{"formula": "V3Cr5", "sg": "P4/mmm", "case": "(110) surface, 10.1 Å film", "xc": "PBEsol", "specific surface energy [J m-2]": 3.36}
{"formula": "Ag6LaBa2", "sg": "P6/mmm, #191", "case": "(10-10) slab, 21.6 Å thick", "xc": "r²SCAN+SOC", "remark": "doubtful: it includes the strain energy of another functional's geometry", "specific surface energy [J m-2]": 0.70}
{"formula": "AlIn2Sb3", "sg": "Imm2, #44", "case": "(010) slab, 6.8 Å thick", "xc": "r²SCAN", "specific surface energy [J m-2]": 0.50}
{"formula": "Ba3SiO", "sg": "Pnma, #62", "case": "(001) slab, 14.8 Å thick", "xc": "r²SCAN", "specific surface energy [J m-2]": 0.48}
{"formula": "Al3Ga2PAs4", "sg": "Imm2, #44", "case": "(100) slab, 8.0 Å thick", "xc": "PBEsol", "specific surface energy [J m-2]": 0.78}
{"formula": "La3Bi2S", "sg": "P-3m1", "case": "(11-20) surface, 8.9 Å film", "xc": "MACE-MPA-0 (machine-learned potential)", "specific surface energy [J m-2]": 0.74}
{"formula": "Pt2CoRh", "sg": "R-3m, #166", "case": "(11-20) slab, 6.7 Å thick", "xc": "PET-OMat-S (machine-learned potential)", "specific surface energy [J m-2]": 2.27}
{"formula": "ZnNiPtHf", "sg": "I-4m2, #119", "case": "(100) slab, 9.9 Å thick", "xc": "PET-OMat-S (machine-learned potential)", "specific surface energy [J m-2]": 1.69}